Simulation summary

We ran HSE06 hybrid DFT on VTiW$_{2}$O$_{8}$(010) surface (space group Imm2) (10.1 Å film) and found that its magnetic moment is 0.18 μB/atom.
We ran optB88-vdW on the (010) surface of Pd6Ag5Bi (space group Cmmm) (12.5 Å film) (remark: doubtful: it includes the strain energy of another functional's geometry) and found that its surface energy is 1.31 J m-2.
We ran HSE06 hybrid DFT on Al$_{2}$PSb(110) surface (space group I$\bar{4}$2d) (10.3 Å film) and found that its theoretical min. direct gap is 1.608 eV.
When a neutral magnesium vacancy (VMg) in MgCa$_{4}$ (space group I4/m) (25-atom cell, Ca-rich) is calculated with r2SCAN meta-GGA, the formation energy E$_{f}$ is 0.64 eV.
We ran DFT (PBEsol) on ZnNi$_{8}$Co$_{2}$(100) surface (space group C2/m) (12.2 Å film) and found that its electronic density of states near the Fermi level (within about 0.2 eV) is 1.274 states/eV per atom, its spin polarisation near the Fermi level is -70.39 % and its largest single-site spin moment (m$_{max}$) is 1.985 μB.
When Sc substituting for Mo in TiMoS2Te2 (space group P-6m2) (1 in 4) is calculated with r2SCAN+rVV10, the electronic density of states near the Fermi level (within about 0.4 eV) is 0.616 states/eV per atom.
When a sheet of Mg2MnI6 is calculated with r2SCAN meta-GGA, the largest single-site spin moment (m$_{max}$) is 4.645 μB.
When InZrSeS (space group R3m) is calculated with PET-OMat-S (machine-learned potential), the average volume per atom is 24.4 Å^3/atom.
We ran DFT (PBEsol) on Cu$_{3}$Pd$_{3}$Pt(10$\bar{1}$1) surface (space group R$\bar{3}$) (11.0 Å film) and found that its surface energy is 2.04 J m-2.
We ran DD-RSH-CAM on phosphorus replacing oxygen (PO) (2-fold site) in CuSiO$_{3}$ (space group Pmma) (1 in 18) (remark: not the ground state) and found that its theoretical HOMO-LUMO energy gap ΔE$_{HL}$ is 2.866 eV, its total spin magnetic moment of the cell is 7 μB and its largest single-site spin moment (m$_{max}$) is 0.929 μB.
We ran N12 on Ag substituting for Si in Bi4Si3O12 (space group I-43d) (1 in 6) (remark: doubtful: it includes the strain energy of another functional's geometry) and found that its substitution energy E$_{sub}$ is 11.65 eV.
When the (100) surface of TiPd5Cu2 (space group I4/mmm) (9.8 Å film) is calculated with r2SCAN+SOC, the electronic density of states near the Fermi level (within about 0.2 eV) is 0.333 states/eV per atom.
When AlGaSb$_{2}$ (space group I$\bar{4}$2d) is calculated with r2SCAN+rVV10, the theoretical largest energy gap near the Fermi level is 1.101 eV and the theoretical HOMO-LUMO energy gap ΔE$_{HL}$ is 1.101 eV.
We ran HSE06 hybrid DFT on Ca$_{3}$Sr$_{2}$Ba$_{4}$(100) surface (space group C2/m) (9.4 Å film) (remark: doubtful: it includes the strain energy of another functional's geometry) and found that its surface energy is 0.36 J m-2.
We ran DFT-LDA on zirconium replacing scandium (ZrSc) (4-fold site) in Sc$_{8}$CS$_{4}$ (space group R$\bar{3}$m) (12.5% Zr) and found that its electronic density of states near the Fermi level (within about 0.4 eV) is 0.593 states/eV per atom.
When SmRbSe$_{2}$(11$\bar{2}$0) surface (space group R$\bar{3}$m) (4.3 Å film) is calculated with HSE06 hybrid DFT, the magnetic moment is 1.25 μB/atom.
We ran BEEF-vdW on rhodium replacing cobalt (RhCo) in Cu$_{3}$Co$_{2}$Hf$_{3}$ (space group P31m) (1 in 6) and found that its electronic density of states near the Fermi level (within about 0.4 eV) is 0.741 states/eV per atom.
When La$_{3}$NPBi(010) surface (space group P2$_{1}$/m) (4.3 Å film) is calculated with vdW-DF-cx, the valence band maximum below the vacuum level is 2.75 eV.
When a neutral copper vacancy (VCu) in Cu$_{2}$SrSe$_{2}$ (space group P$\bar{3}$m1) (45-atom cell, from the pure elements) is calculated with PBEsol+D3(BJ) (remark: doubtful: it includes the strain energy of another functional's geometry), the formation energy E$_{f}$ is 0.05 eV.
When a thin (0001)-oriented layer of Co$_{2}$Ir$_{2}$Ru (about 10 Å thick (on the ordered crystal's own axes), with Cu for the outermost Ir) is calculated with optB86b-vdW, the magnetic moment is 0.43 μB/atom.
We ran r2SCAN meta-GGA on ScGeSe(100) surface (space group P4/nmm) (9.2 Å film) and found that its mean nearest-neighbour distance is 2.612 Å, its slab thickness between the outermost nuclei is 7.843 Å and its shortest nearest-neighbor distance is 2.489 Å.
We ran DFT (PBEsol) on a neutral gold-on-palladium antisite (AuPd) (next to 2 Au and 10 Pd) in Au$_{2}$Pd$_{7}$ (space group P$\bar{3}$1m) (27-atom cell) and found that its electronic density of states near the Fermi level (within about 0.4 eV) is 1.355 states/eV per atom.
We ran DFT-LDA on lead replacing platinum (PbPt) in Pt$_{2}$Si$_{3}$ (space group P6$_{3}$/mmc) (25% Pb) and found that its electronic density of states near the Fermi level (within about 0.4 eV) is 0.292 states/eV per atom.
We ran DFT (PBEsol) on PdNiCo$_{10}$Mn$_{8}$ (space group I4/mmm) and found that its electronic density of states near the Fermi level (within about 0.4 eV) is 1.136 states/eV per atom, its spin polarisation near the Fermi level is 26.26 %, its largest single-site spin moment (m$_{max}$) is 2.704 μB and its enthalpy of mixing ΔH$_{mix}$ from the P4/mmm end members Mn$_{4}$Co$_{5}$Ni and Mn$_{4}$Co$_{5}$Pd is 8.341 meV/atom.
When a neutral interstitial hydrogen atom (H$_\text{i}$) in Sn$_{5}$AgSr$_{2}$ (space group I4mm) (32-atom cell, from the pure elements) is calculated with DFT (PBEsol), the formation energy E$_{f}$ is -0.04 eV.
When phosphorus replacing selenium (PSe) (site 1 of 6) in WTaSSe$_{3}$ (space group Cm) (1 in 12) is calculated with r2SCAN+D3(BJ), the electronic density of states near the Fermi level (within about 0.4 eV) is 0.321 states/eV per atom.
When a neutral Ni vacancy in Mo3Ni (space group Pm-3n) (32-atom cell) is calculated with r2SCAN+SOC, the electronic density of states near the Fermi level (within about 0.4 eV) is 1.033 states/eV per atom.
When Ta substituting for Mo in Mo2Si (space group I4/mcm) (1 in 16) is calculated with r2SCAN meta-GGA, the electronic density of states near the Fermi level (within about 0.4 eV) is 0.680 states/eV per atom.
We ran r2SCAN meta-GGA on TiV2C2 (space group Immm) and found that its electronic density of states near the Fermi level (within about 0.4 eV) is 0.417 states/eV per atom.
We ran r2SCAN meta-GGA on cadmium replacing aluminum (CdAl) (site 6 of 7) in Al$_{7}$InP$_{2}$As$_{6}$ (space group Pm) (1 in 14) and found that its substitution energy E$_{sub}$ is 1.77 eV.
When a neutral Al vacancy (site 1 of 4) in Mg3LaAl8 (space group P3) (36-atom cell) is calculated with r2SCAN meta-GGA, the electronic density of states near the Fermi level (within about 0.4 eV) is 0.421 states/eV per atom.
We ran r2SCAN+SOC on a neutral phosphorus vacancy (VP) in Ba$_{4}$GeP (space group P4/mmm) (24-atom cell) (remark: doubtful: the average over energy may be far from the value at the Fermi level itself, and can even change the other way) and found that its electronic density of states near the Fermi level (within about 0.4 eV) is 0.633 states/eV per atom.